molybdenum disulfide, P_S defect in a sheet, 12.5% P substitution
functional: DFT-PBE
electron work function: 5.98 eV

Na3PS4, (001) film, about 14 Å thick (on the ordered crystal's own axes), with O for the outermost S
functional: DFT-PBEsol
valence band maximum below the vacuum level: 4.88 eV

rubidium hexaiodoplatinate(111) surface in Fm-3m, 12.9 Å thick
functional: DFT (r2SCAN)
valence band maximum below the vacuum level: 5.72 eV

tin disulfide in Fdd2
functional: DFT-PBEsol
unit-cell edge length a: 8.106 Å
unit-cell parameter b: 8.109 Å
unit-cell parameter c: 10.04 Å
density: 3.678 g/cm^3
mean nearest-neighbour (NN) spacing: 2.411 Å
mean nearest-neighbour (NN) distance of sulfur for a coordination number of 2: 2.411 Å
experimental value: SnS2 (hexagonal, P-3m1): density 4.51 g/cm³

CoAg in P-6m2
functional: RPBE
N(E) within ~0.2 eV of EF: 0.994 states/eV per atom
average Fermi velocity: 3.422 10⁵ m/s
spin polarization near the Fermi level: -71.27 %
largest single-site spin moment (m_max): 1.860 μ_B

TiTaRu2 in P4/mmm, (110) surface, 4.4 Å film
functional: DFT-PBE
mean nearest-neighbour (NN) spacing: 2.565 Å
z_max − z_min of the slab's atomic positions: 2.169 Å
separation of the closest pair of atoms: 2.562 Å

Ba4In2S5Te2 in P4/mbm
functional: PBE0@PBE
calculated band gap: 3.53 eV

AuCu3-type YSn3 in Pm-3m, (111) surface, 13.4 Å film
functional: DFT (r2SCAN)
surface energy σ: 0.44 J m⁻²

tin monosulfide(010) surface in Pnma, 8.0 Å thick
functional: DFT (LDA)
electron affinity: 4.20 eV
experimental value: SnS (Pnma): electron affinity 3.65 eV (single crystal, 300 K, XPS and IPES)

copper(111) surface in Fm-3m, 16.5 Å thick
functional: r2SCAN+D3(BJ)
remark: doubtful: it includes the strain energy of another functional's geometry
surface energy σ: 2.06 J m⁻²
experimental value: Cu (Fm-3m): mean surface energy 1.67 J/m² (solid-vapour, used for boundary data at 1065 C)

W3GeSi5 in Fmm2
functional: MACE-MPA-0 (machine-learned potential)
volume: 13.8 Å3/atom

Ta2GaAg5 in P-4m2
functional: DFT (LDA)
volume: 16.0 Å3/atom

K2Sn2AsSb in P3m1
functional: MACE-MPA-0+D3(BJ) (machine-learned potential)
wavenumber of the lowest-lying optical phonon at the Brillouin zone centre (negative if imaginary): 37.77 cm^-1

FeNiSi2 in P21
functional: DFT-PBE
bulk modulus B0: 208 GPa

Zn3SnTe4 in Pm-3m
functional: DFT-PBEsol
formation energy: -0.16 eV/atom

yttrium orthoaluminate(11-20) surface in R-3c, 5.3 Å thick
functional: RPBE
electron affinity: 1.88 eV

MgCdSTe(11-20) surface in R3m, 6.5 Å thick
functional: DFT-PBEsol
surface energy σ: 0.36 J m⁻²

chalcopyrite copper indium diselenide(110) surface, 4.1 Å thick
functional: DFT-PBEsol
surface energy σ: 0.36 J m⁻²

CuO in P42/mmc, (101) surface, 5.1 Å film
functional: DFT-PBE
mean nearest-neighbour (NN) spacing: 1.859 Å
z_max − z_min of the slab's atomic positions: 3.595 Å
separation of the closest pair of atoms: 1.834 Å

TaWS4, two-dimensional structure
functional: DFT (LDA)
electron work function: 6.10 eV

hafnium germanate in P21/c
functional: DFT (LDA)
remark: doubtful: it includes the strain energy of another functional's geometry
formation energy: -2.86 eV/atom

ordered Si0.5Ge0.5(001) surface in Pnma, H-passivated thin film, t = 6.8 Å
functional: rev-vdW-DF2
valence band maximum below the vacuum level: 4.68 eV

magnesium orthosilicate in P-3m1, N_O defect (site 2 of 2), 12.5% N substitution
functional: HSE06@PBE
calculated largest energy gap near the Fermi level: 2.699 eV
calculated HOMO-LUMO energy gap ΔEHL: 2.246 eV
total spin moment per cell: 1 μ_B
largest single-site spin moment (m_max): 0.267 μ_B
experimental value: undoped Mg2SiO4 (forsterite, Pnma): optical gap 7.5 eV (single crystal, onset of absorption, possibly excitonic, band gap may be higher, optical transmission)

Ga5AsSb4 in Cm, (010) surface, 6.4 Å film
functional: DFT (LDA)
electron work function: 4.77 eV

CuSnO2 in P4mm, sheet, 1 layer
functional: DFT-PBEsol
remark: doubtful
electron work function: 4.86 eV

ordered GeS0.5Se0.5 in Pmc21, two-dimensional structure, 3 layers thick
functional: rVV10
energy of cleavage: 0.54 J m⁻²

hexagonal lanthanum chloride
functional: DFT-PBE
formation energy: -2.46 eV/atom
experimental value: formation enthalpy -1071.1 kJ/mol (298.15 K)

MgZr in R-3m
functional: r2SCAN+rVV10
remark: doubtful: it includes the strain energy of another functional's geometry
formation energy: 0.08 eV/atom

sellaite (magnesium fluoride), (100) facet, 7.0 Å thick
functional: HSE06@PBE
calculated Eg (direct): 8.664 eV
experimental value: bulk MgF2 (P42/mnm): band gap 12.2 eV

NiAl2(001) surface in Immm, 12.0 Å thick
functional: MACE-MPA-0 (machine-learned potential)
surface energy σ: 1.27 J m⁻²

Cd3S2Se in P3m1
functional: PET-MAD-S 1.6 (machine-learned potential)
volume: 26.5 Å3/atom

HfTiS2Se2 in Pm
functional: DFT (LDA)
remark: doubtful: it includes the strain energy of another functional's geometry
formation energy: -1.39 eV/atom